DFT results

At the DFT (PBEsol) level, a thin (010)-oriented layer of La1 P1 Te1 (about 8 Å thick (on the ordered crystal's own axes), with S for the outermost Te) shows an electron affinity of 3.8 eV.
According to GAM, a 2D slab of alpha-arsenic (2 layers) has an electron affinity of 3.9 eV.
According to DFT-LDA, the (11-20) surface of RbCdInCl6 (P312) (13.3 Å film) has an electron affinity of 4.5 eV.
According to HSE06+D3, a 2D slab of S1 Sb2 Se1 Te1 (#8) (2 layers) (remark: doubtful) has an electron affinity of 5.1 eV.
According to SG4, a 2D slab of ordered GeS0.5Te0.5 (#26) (2 layers) (remark: doubtful) has an electron affinity of 3.4 eV.
According to HSE06+D3, a 2D slab of As1 S4 Y1 (#2) (2 layers) has an electron affinity of 4.6 eV.
At the rev-vdW-DF2 level, a 2D slab of ordered In0.25Ga0.75Te0.5Se0.5 (#8) (1 layer) (remark: doubtful) shows an electron affinity of 4.7 eV.
At the HSE06 hybrid DFT level, the (010) face of Cd1 Cs1 Li1 O2 (#2) (16.9 Å film) shows an electron affinity of 1.7 eV.
At the r2SCAN meta-GGA level, the (11-20) face of Bi1 P1 Sc2 (#194) (5.7 Å film) shows an electron affinity of 4.2 eV.
According to DFT (PBEsol), the (10-10) face of In3SbTe2 (IST) (#164) (7.5 Å film) has an electron affinity of 4.0 eV.
According to HSE03, the (11-20) surface of InGaAl3P5 (R3m) (5.9 Å film) has an electron affinity of 4.8 eV.
At the r2SCAN meta-GGA level, the (100) surface of AgInS2 (Pna21) (10.5 Å film) shows an electron affinity of 4.7 eV.
According to DFT-LDA, the (11-20) face of Br6 Cs1 Mn1 Y1 (#149) (14.0 Å film) has an electron affinity of 4.1 eV.
At the DFT (PBEsol) level, the (10-10) surface of MgCd3Zn2S6 (P31m) (12.0 Å film) shows an electron affinity of 4.1 eV.
At the DFT (PBEsol) level, the (100) surface of LaAgO (P4/nmm) (8.0 Å film) shows an electron affinity of 2.5 eV.
According to r2SCAN+D3(BJ), a 2D slab of Bi1 Ga1 Sb2 Te6 (#8) (1 layer) has an electron affinity of 4.4 eV.
According to EV93, the (110) face of As1 Ca1 Pt1 (#26) (3.9 Å film) has an electron affinity of 1.9 eV.
At the PBEsol+D3 level, the (100) face of ordered InP0.25As0.75 (#31) (10.7 Å film) shows an electron affinity of 4.2 eV.
According to DFT-LDA, a 2D slab of ordered MoS0.5Te1.5 (remark: doubtful) has an electron affinity of 4.5 eV.
At the WC level, the (110) face of AlVO4 (aluminum vanadate) (#63) (9.1 Å film) shows an electron affinity of 6.6 eV.
At the HSE06 hybrid DFT level, the (010) face of ordered In0.25Al0.75P0.75As0.25 (#8) (4.0 Å film) shows an electron affinity of 3.5 eV.
According to HSE06 hybrid DFT, a (100) film of CsVS3 (about 10 Å thick (on the ordered crystal's own axes), with O for the outermost S) has an electron affinity of 3.9 eV.
According to r2SCAN meta-GGA, the (100) face of F3 Li2 Rb1 (#71) (3.8 Å film) has an electron affinity of 0.6 eV.
At the r2SCAN+D3(BJ) level, the (100) surface of GaAl2N3 (C2/m) (18.5 Å film) shows an electron affinity of 2.3 eV.
According to HSE12, the (010) face of Al3 B1 N1 P3 (#8) (8.7 Å film) has an electron affinity of 4.1 eV.
According to r2SCAN meta-GGA, the (11-20) face of La2 Ni1 O6 Ti1 (#148) (8.3 Å film) (remark: not the ground state) has an electron affinity of 3.5 eV.
At the DFT (PBEsol) level, the (100) face of Ag1 Al2 Cu1 S4 (#121) (5.3 Å film) shows an electron affinity of 5.0 eV.
According to r2SCAN meta-GGA, the (010) face of ordered Cd0.6Hg0.4S0.2Te0.8 (#1) (9.0 Å film) has an electron affinity of 4.0 eV.
In experiments on TiO2 (phase not stated), the electron affinity is 4.8 eV (single crystal, (110) face, derived from measured work function minus bulk Fermi level depth, UPS and conductivity). At the vdW-DF3-opt1 level, the (110) face of titanium dioxide-II (#60) (10.5 Å film) shows an electron affinity of 4.8 eV.
At the DFT-LDA level, the (001) face of Br2 Cl2 Cu1 Rb2 (#64) (10.7 Å film) shows an electron affinity of 5.7 eV.
According to HISS+SOC, the (110) face of Ca1 I4 Li2 (#12) (13.0 Å film) has an electron affinity of 2.2 eV.
At the r2SCAN meta-GGA level, the (11-20) face of Cu1 K1 Te1 (#194) (11.0 Å film) shows an electron affinity of 2.3 eV.